{"formula": "Ba4Hf3O10", "sg": "I4/mmm", "xc": "PBE0", "electronic permittivity": 3.98, "lowest optical vibration at Γ [cm⁻¹]": 52, "highest vibration at Γ, with the longitudinal shift [cm⁻¹]": 716}
{"formula": "MoGd2O6", "sg": "I41/acd", "xc": "HSE06, on the structure from r²SCAN+U", "electronic permittivity": 4.13}
{"formula": "ordered Hg0.25Zn0.75Se", "sg": "Pmn21", "xc": "HSEsol", "electronic permittivity": 6.73, "lowest optical vibration at Γ [cm⁻¹]": 34, "highest vibration at Γ, with the longitudinal shift [cm⁻¹]": 248}
{"formula": "ordered Mg0.2Zn0.8Te", "sg": "P3m1", "xc": "HSE", "electronic permittivity": 6.74, "lowest optical vibration at Γ [cm⁻¹]": 16, "highest vibration at Γ, with the longitudinal shift [cm⁻¹]": 296}